Computed values

With r2SCAN+rVV10, we obtain for hexafluoroacetylacetone (enol) adsorbed on bare W(110) (1.13 nm² cell) a ΔE<sub>ads</sub> for the molecularly adsorbed state (negative = stable) of -3.76 eV.
With r2SCAN on r2SCAN+rVV10 geometries, we obtain for a C atom (bonded to H, 2 C and Ru; one of 8 alike) of intact adsorbed Ru(EtCp)2 on clean α-Al<sub>2</sub>O<sub>3</sub>(0001) (adsorbate coverage of 0.73 per nm²) a Bader atomic charge q(C) in the electronic ground state of -0.13 e, a Bader charge of C with the core hole (hole charge included) of -1.22 e, a Bader electrons gained by the adsorbate upon core-hole creation (overestimates the charge transfer) of 0.10 and a full span of initial-state C 1s XPS shifts within the set of like atoms (highest − lowest) of 0.58 eV.
With a collision-limit estimate on r2SCAN-D4//PBE0-D3(BJ), we obtain for the gas-phase reaction Zr(NEt2)4 → Zr(NEt2)3 + NEt2 (remark: not checked against measurements) a log₁₀ of the upper-bound high-pressure-limit rate coefficient in s⁻¹ at 200 °C of -16.5, a log₁₀ of the upper-bound high-pressure-limit rate coefficient in s⁻¹ at 300 °C of -10.0 and a log₁₀ of the upper-bound high-pressure-limit rate coefficient in s⁻¹ at 400 °C of -5.4.
With scalar-relativistic r2SCAN, we obtain for a neutral Be atom interacting with a neutral La atom in vacuum (spin-polarized (unrestricted), lowest state found) (remark: spin-contaminated, so the true ground state's may differ) a N↑ − N↓ at 0.5 Å separation of 1, a N↑ − N↓ at 1.8 Å separation of 1, a N↑ − N↓ at 2 Å separation of 3 and a N↑ − N↓ at 2.2 Å separation of 3.
With r2SCAN on rescaled PBEsol geometries, we obtain for (0001) cleavage through a layer of substitutional Zr on Co sites in Co (#194) (Γ_Zr = 4.78 nm⁻² (1 per 4 primitive 2D cells), cell charge q = 0, cleaved between atomic planes spaced by 1.98 Å) (remark: the same calculation in PBEsol missed its lab check) an E<sub>seg</sub> per Zr atom (bulk → relaxed cleavage surface, negative values weaken cohesion) of -1.17 eV and a relative shift of the relaxed separation work from the pure-crystal value of -20.3 %.
Calculations on the elementary step COH* + * → OH* + C* on Mo(111) with RPBE//rev-vdW-DF2 yield an intrinsic activation energy of the surface step, from the adsorbed reactant of 0.28 eV.
Calculations on zinc-blende SiC (3C, F-43m) with 3.12% In substitution on the Si sublattice (1.5×10²¹ dopants/cm³) (periodically doped with neutral impurities, r2SCAN cell parameters from before doping, excluding SOC) with HSE06 on r2SCAN geometries (remark: not checked against measurements; its carriers are neither clearly free nor bound; the valence band edge is ill-defined) yield a theoretical center of gravity of the minority-spin in-gap impurity band relative to the valence-band maximum of 0.29 eV, a theoretical bottom of the in-gap minority-spin impurity band, measured from the valence band maximum of 0.11 eV, a theoretical energy from the top of the valence band to the top of the minority-spin impurity band within the bandgap of 0.39 eV, an occupancy of the minority-spin in-gap impurity band of 50 %, an in-gap IB weight on In (minority spin, ↓) of 13 % and a proportion of the impurity-induced minority-spin gap states on the indium atom's nearest neighbours of 31 %.
Calculations on a C atom (in C6H19GaN3; bonded to 3 H and N; C-N 1.44 Å; one of 4 alike) of reacted Ga(NMe2)3 (turned into C6H19GaN3 (with H from the slab, on O)) on α-cristobalite SiO<sub>2</sub>(101) with 4.9 Q³ silanols/nm² (adsorbate coverage of 0.61 per nm²) with r2SCAN ΔSCF on r2SCAN+rVV10 geometries (remark: its lab check passed, but had no case like this; other products may be lower) yield a C 1s core-level binding energy (CLBE, from the surface's pre-adsorption vacuum level, aligned to one measured peak) of 291.35 eV.
Calculations on a Zn atom (neighbours O at 1.94, 2.04 and 2.06 Å; nearest metal Ga at 2.76 Å; 1.94 Å from the defect) at an O vacancy (charge +1; the missing O was bonded to 1 Ga and 2 Zn; nearest metals Ga at 1.6 Å, Zn at 1.9 Å, Ga at 3.0 Å, Zn at 3.2 Å and Ga at 3.7 Å) in InGaZnO<sub>4</sub> (amorphous, low density, 5.53 g/cm³) with LAK on r2SCAN geometries (remark: a learned potential made the glass; this form is never the stable one in HSE06) yield a site-projected s spin magnetisation (PAW sphere) of 0.074 electrons, an atomic p spin population (PAW sphere) of 0.059 electrons and a d component of the site-projected spin magnetisation (PAW sphere) of 0.000 electrons.
With B3LYP-D4/C-PCM, we obtain for the aqueous cleavage of the Si-O bond of Si(CH3)2(OH)-OSiH3 (a cluster model of a low-k organosilicate) by water (3 further explicit waters, in pure water, associative path) (remark: this method missed its lab check) an increase in Gibbs energy at 25 °C across the pair of points setting the barrier in ωB97M-V of 134.1 kJ mol⁻¹.
With r2SCAN+rVV10//rev-vdW-DF2, we obtain for the reaction Al(MeCp)* → Al* + (MeCp)* on Al/Sc-terminated Al3Sc(111) (remark: this method puts whole depositions too far uphill) a reaction energy for separately adsorbed reactants and products of -0.35 eV.
Calculations on the reaction Al(CH3)* + F* + CH4(g) → Al(CH3)2* + HF(g) at a top Al atom (originally bonded to 5 F) on α-phase AlF<sub>3</sub>(11-20) (1.39 nm² supercell) with rev-vdW-DF2//r2SCAN+rVV10 (remark: not checked against measurements; a state may be metastable) yield a reaction energy for uptake of the ligand of 3.24 eV.
Calculations on the etch step (*Cl)2(*N)AlCl → the surface without it + AlCl3(g) (AlCl3 leaving; once the site has reacted with 3 Cl2) on clean AlN(10-10) surface (0.93 nm² supercell) with r2SCAN+rVV10 (remark: not checked against measurements) yield a ΔE<sub>rxn</sub> (to separated products) of 2.60 eV.
With transition-state theory on r2SCAN+rVV10, we obtain for the reaction Si-H + H2 → Si-H + H2 of one molecule with one Si-H bond in hydrogenated amorphous silicon carbide (SiC:H) with 42% H (modelled as Si40C44H60) (at one 1.5 Å bond picked as typical, with the attacked Si bonded to 1 H and 3 C, and the leaving H to 1 Si) (remark: not checked against measurements; the glass is a bond-switching model; other bonds change too; no tunnelling or back reaction) a log₁₀ A (pre-exponential factor A in s⁻¹, with zero-point correction, 25 °C) of 12.8, a log10 of the first-order rate constant in s⁻¹ at 400 °C for a molecule adjacent to the bond of -3.5, a common logarithm of the rate per bond in s⁻¹ at sorption equilibrium with 1 bar of gas at 400 °C of -12.8, a log₁₀ A (pre-exponential factor A in s⁻¹, with zero-point correction, 400 °C) of 12.2, a log10 of the first-order rate constant in s⁻¹ at 900 °C for a molecule adjacent to the bond of 2.9 and a common logarithm of the rate per bond in s⁻¹ at sorption equilibrium with 1 bar of gas at 900 °C of -4.5.
With r²SCAN, we obtain for a Zn atom (neighbours O at 1.88, 2.00, 2.03 and 2.03 Å; nearest metal Zn at 2.74 Å) in amorphous In-Ga-Zn oxide (In:Ga:Zn = 4:2:3) (defect-free, quenched sample 2) (remark: not checked against measurements; a learned potential made the glass) a Zn 1s binding energy shift without final-state effects, relative to the Zn average in the defect-free film of 0.24 eV.
With r²SCAN, we obtain for V_N near the interfaces of Si<sub>3</sub>N<sub>4</sub> on polar-terminated Al<sub>0.25</sub>Ga<sub>0.75</sub>N (interface 2 between Al<sub>0.25</sub>Ga<sub>0.75</sub>N (N face, (000-1)) and amorphous Si<sub>3</sub>N<sub>4</sub>, 4.0 Å into the Si<sub>3</sub>N<sub>4</sub>, 3 Si nearest neighbours, E<sub>F</sub> at VBM (Al<sub>0.25</sub>Ga<sub>0.75</sub>N), with respect to N<sub>2</sub> molecules) (remark: one site in one model; the defect moves or rebonds away from this site; not checked against measurements) a defect formation energy in charge state -1 of 5.10 eV.